DFT results

Q: What does RPBE give for Cl diffusion along the Σ19 (116)[1-10] symmetric tilt grain boundary in bcc Mo (remark: the same calculation in r2SCAN missed its lab check)?
A: The [1-10] diffusion activation energy, migration plus any defect formation is 1.18 eV, the [33-1] diffusion activation energy, migration plus any defect formation is 2.98 eV, the activation energy in the easiest direction minus the bulk value is -1.82 eV and the lowest grain-boundary diffusion activation energy relative to bulk, including the segregation energy is -4.60 eV.

Task: estimate the RPBE result for Sc diffusion in bulk hcp Ru (remark: the same calculation in r2SCAN missed its lab check).
Answer: Arrhenius activation energy for diffusion, including any point-defect formation term 4.46 eV

Task: estimate the RPBE result for intergranular diffusion of Si in fcc Rh along the (321)[-111] symmetric tilt CSL boundary (Σ7) (remark: the same calculation in r2SCAN missed its lab check).
Answer: [-111] diffusion activation energy, migration plus any defect formation 1.94 eV and [1-45] diffusion activation energy, migration plus any defect formation 2.08 eV